Simulation summary

bare Si0.5Ge0.5(100) with buckled dimers (p(2×2)), etch step (*Ge)2(*SiCl)GeCl → (*Ge)2GeCl2 + *Si (Cl moving from its neighbour; once the site has reacted with 1 Cl2), in-plane cell area of 1.22 nm² by r2SCAN+rVV10 (remark: one random arrangement of the alloy) -> ΔZPE‡ -0.04 eV
unpassivated, adsorbate-free Ge(001) surface, 2×1, reaction P(SiH3)3(g) → P(SiH3)2* + SiH3* (dissociative adsorption; the two halves go to facing atoms of two dimer rows) at whichever two nearby dimer atoms give the lowest path (bare Ge and bare Ge), surface supercell of 2.56 nm² by r2SCAN+rVV10 -> change in activation energy on including ZPE, with the adsorbed state as the initial state 0.00 eV, zero-point energy correction to the transition-state energy relative to the separated reactants 0.01 eV, ΔE_ZPE of adsorption, prior to reaction 0.01 eV, ZPE contribution to the overall reaction energy, from the separated reactants to the product 0.01 eV
pristine Co(0001) surface, reaction BH3 → BH2* + H* (dissociative adsorption), surface supercell of 0.84 nm² by r2SCAN+rVV10 -> change in activation energy on including ZPE, with the adsorbed state as the initial state -0.09 eV, zero-point energy correction to the transition-state energy relative to the separated reactants -0.04 eV, ΔE_ZPE of adsorption, prior to reaction 0.06 eV, ZPE contribution to the overall reaction energy, from the separated reactants to the product -0.01 eV
α-cristobalite SiO2(101) with 4.9 single silanols per nm², reaction O-AlBr2* + H2O → O-AlBr(OH)* + HBr (co-reactant's ligand exchange; following O-H* + AlBr3 → O-AlBr2* + HBr; the grafted Al is bonded to one O and one OH of the surface), 1.63 nm² cell by r2SCAN+rVV10 (remark: the saddle covers only part of the step) -> change in zero-point energy from the adsorbed initial state to the transition state -0.03 eV, zero-point energy correction to the transition-state energy relative to the separated reactants 0.08 eV
In-adatom-stabilized clean InN(000-1)-(2×2) surface, reaction AlCl3(g) → AlCl2* + Cl* (dissociative adsorption; AlCl2 goes to the N rest atom and Cl to the In adatom) at an adatom and the nearest rest atom (bare In and bare N), surface supercell of 1.30 nm² by r2SCAN+rVV10 (remark: the saddle may be that of another motion) -> change in activation energy on including ZPE, with the adsorbed state as the initial state -0.01 eV, zero-point energy correction to the transition-state energy relative to the separated reactants 0.02 eV
adsorbate-free AlN(10-10), reaction B(C2H5)3(g) → B(C2H5)2* + C2H5* (dissociative adsorption; B(C2H5)2 goes to the N atom and C2H5 to the Al atom) at two bonded surface atoms (bare Al and bare N), simulation cell of area 1.23 nm² by r2SCAN+rVV10 -> change in zero-point energy from the adsorbed initial state to the transition state -0.02 eV, zero-point energy correction to the transition-state energy relative to the separated reactants -0.01 eV, ΔE_ZPE for reactant adsorption before reaction 0.01 eV, ΔZPE_rxn (separated reactants → product) -0.01 eV
adsorbate-free InP(110), reaction Sb(CH3)3(g) → Sb(CH3)2* + CH3* (dissociative adsorption; Sb(CH3)2 goes to the P atom and CH3 to the In atom) at two bonded surface atoms (bare In and bare P), simulation cell of area 1.47 nm² by r2SCAN+rVV10 -> change in zero-point energy from the adsorbed initial state to the transition state -0.05 eV, zero-point energy correction to the transition-state energy relative to the separated reactants -0.02 eV, ΔE_ZPE for reactant adsorption before reaction 0.04 eV, ΔZPE_rxn (separated reactants → product) 0.00 eV
H-terminated Si(111) (one H per surface Si atom), etch step (*Si)3Si(CH3) + H2O(g) → (*Si)2Si(CH3)(OH) + *SiH (H2O breaking the Si-Si back bond), in-plane cell area of 1.15 nm² by r2SCAN+rVV10 -> ΔE_ZPE, adsorbed reactant to TS -0.02 eV, ZPE correction to the transition-state energy relative to the separated reactants 0.00 eV, ΔZPE_ads (before reaction) 0.02 eV, ZPE(product) − ZPE(separated reactants) 0.03 eV
hydroxylated monoclinic HfO2(-111) with 2.3×10¹⁴ cm⁻² terminal and 2.3×10¹⁴ cm⁻² bridging OH groups, reaction O-H* + CoCp(CO)2 → O-Co(CO)2* + CpH (first ligand exchange), surface supercell of 1.31 nm² by r2SCAN+rVV10 (remark: its electronic state is in doubt) -> change in activation energy on including ZPE, with the adsorbed state as the initial state -0.10 eV, zero-point energy correction to the transition-state energy relative to the separated reactants -0.08 eV
hydroxylated rutile SnO2(110) with 4.7 on-top OH and 4.7 bridging OH per square nanometre, reaction O-H* + Sn(hmds)2 → O-Sn(hmds)* + SiMe3(NHSiMe3) (first ligand exchange; hmds = bis(trimethylsilyl)amido), surface supercell of 1.29 nm² by r2SCAN+rVV10 (remark: crowded by its periodic images; other bonds change too; sensitive to the slab's thickness) -> change in activation energy on including ZPE, with the adsorbed state as the initial state -0.10 eV, zero-point energy correction to the transition-state energy relative to the separated reactants -0.11 eV
otherwise H-covered 3C-SiC(001)-2×1, reaction CH3* + H* → CH2* + H2(g) (elimination from an adsorbed fragment; the group's H leaves with the other site's H) at the two atoms of one dimer (Si-CH3 and Si-H), 1.52 nm² cell by r2SCAN+rVV10 -> zero-point vibrational energy correction to the barrier height -0.26 eV